Computed values

Calculations on a bilayer of WSSe (S-W-Se from the bottom) on WSSe (Se-W-S from the bottom) sliding from AbA BcB to AbA CaC stacking (at -4% biaxial strain, sites lettered from the bottom, anions in capitals) with r²SCAN+rVV10 (remark: not checked against measurements) yield an interlayer sliding barrier per unit area of 1.543 meV/Å^2, a max. interlayer shear stress of 434 MPa, a second-order 2D elastic constant C11 of a single sheet of 196.0 N/m and a second-order 2D elastic constant C12 of a single sheet of 38.0 N/m.